Calculated properties

[DFT (r2SCAN)] CsCuNpSe2S (Cmcm, #63): mass density = 6.11 g/cm3, decomposition energy (negative if stable) = -3 meV per atom, atomization energy per atom = 4.30 eV per atom
[DFT-PBE] LiAuS (Fddd, #70): mass density = 6.71 g/cm3, decomposition energy (negative if stable) = -3 meV per atom, atomization energy per atom = 3.31 eV per atom